DFT results

LDA gives a sheet of MgCdCl4 [C2/m] (2 layers) an E$_{vac}$ − E$_{CBM}$ of 4.36 eV.
HSE06@PBE gives a sheet of InGaSSe [R3m] (3 layers) an E$_{vac}$ − E$_{CBM}$ of 4.47 eV.
PBEsol gives a (11-20)-oriented surface of ordered Ga$_{0.5}$Al$_{0.5}$N [R3m] (4.7 Å film) an E$_{vac}$ − E$_{CBM}$ of 4.02 eV.
r2SCAN+rVV10 predicts that a sheet of 3R-WS2 [R3m] (2 layers) (remark: doubtful) has an E$_{vac}$ − E$_{CBM}$ of 3.90 eV.
RPBE gives a free-standing 2D crystal of hafnium disulfide (HfS$_{2}$) an E$_{vac}$ − E$_{CBM}$ of 4.98 eV.
HSEsol gives a free-standing 2D crystal of ordered Sc$_{2}$Se$_{0.5}$S$_{2.5}$ (remark: doubtful) an E$_{vac}$ − E$_{CBM}$ of 5.07 eV.
HSE06@PBE predicts that a (11-20)-oriented surface of cesium oxide (Cs$_{2}$O) [R-3m] (4.2 Å film) has an E$_{vac}$ − E$_{CBM}$ of 1.19 eV. As measured, Cs2O (R-3m) has an electron affinity of 0.6 eV.
LDA predicts that the (11-20) surface of AsP [R3m] (12.7 Å film) has an E$_{vac}$ − E$_{CBM}$ of 4.91 eV.
PW91 predicts that a (001)-oriented surface of arsenopyrite (iron arsenic sulfide) (5.2 Å film) (remark: doubtful) has an E$_{vac}$ − E$_{CBM}$ of 4.64 eV.
PBE+D3(BJ) predicts that a (11-20)-oriented surface of In$_{2}$AlAs$_{3}$ [P3m1] (8.5 Å film) has an E$_{vac}$ − E$_{CBM}$ of 3.85 eV.
revPBE gives the (010) surface of HfTiS4 [Pc] (12.4 Å film) an E$_{vac}$ − E$_{CBM}$ of 5.01 eV.
PBE predicts that a (110)-oriented surface of zinc-blende aluminum arsenide [F-43m] (6.1 Å film) has an E$_{vac}$ − E$_{CBM}$ of 5.02 eV. Experimentally, AlAs (F-43m) has an electron affinity of 3.5 eV (approximate value).
PBE gives a (110)-oriented surface of YSc$_{4}$N$_{5}$ [I4/m] (10.2 Å film) an E$_{vac}$ − E$_{CBM}$ of 3.34 eV.
r²SCAN predicts that a (001)-oriented surface of ordered Ge$_{0.25}$Si$_{0.75}$ [C2/m] (20.0 Å film, hydrogen-capped) has an E$_{vac}$ − E$_{CBM}$ of 3.76 eV.
PBEsol predicts that a (010)-oriented surface of ordered CdSe$_{0.2}$Te$_{0.8}$ [R3m] (9.3 Å film) has an E$_{vac}$ − E$_{CBM}$ of 4.08 eV.
PBE gives the (11-20) surface of K2Sn2AsSb [P3m1] (8.7 Å film) an E$_{vac}$ − E$_{CBM}$ of 1.87 eV.